Calculated properties

- GeSCl2 in Pnna: r2SCAN+rVV10 E_hull 8 meV/atom, cohesive energy 3.30 eV atom⁻¹, density 2.72 g cm⁻³
- Na2ZrBr6 in P-31m: r2SCAN+rVV10 shifted to the HSE06 gap refractive index in the long-wavelength limit 1.90, electronic part of the relative permittivity (εel) 3.61, n at 589 nm 1.97, static electronic birefringence 0.005, birefringence at a wavelength of 589 nm 0.012, Vd 16